{"formula": "P at the Σ7 (321)[-111] symmetric tilt grain boundary in bcc Mo", "case": "lowest-energy interstitial site, one solute atom per 0.93 nm²", "xc": "DFT-r2SCAN", "remark": "this method missed its lab check", "segregation energy from a substitutional site in bulk Mo (negative if bound) [eV]": -1.58}
{"formula": "Ta at the Mo/SiO2 coincidence phase boundary, (110) plane of Mo against the O-terminated (0001) plane of α-quartz SiO2", "case": "1.19 nm² of interface per solute atom, surface cell ratio 17:6, relative rotation 4.7°, residual SiO2 strain -0.9% / -4.3%", "xc": "RPBE", "remark": "not checked against measurements; an idealized interface, with no sites tried inside the SiO2; the partner has distorted", "segregation energy from a substitutional site in bulk Mo (negative if bound) (most stable site) [eV]": -0.39}
{"formula": "copper at the coincidence-lattice interface of molybdenum (110) with the aluminum-terminated (0001) face of α-phase Al2O3", "case": "0.77 nm² of interface per solute atom, surface cell ratio 11:4, relative rotation 7.1°, residual Al2O3 strain 2.4% / -3.9%", "xc": "DFT-r2SCAN", "remark": "not checked against measurements; an idealized interface, with no sites tried inside the Al2O3; the cell's two interfaces act on each other across the thin layer", "segregation energy from a substitutional site in bulk Mo (negative if bound) (most stable site) [eV]": -1.49}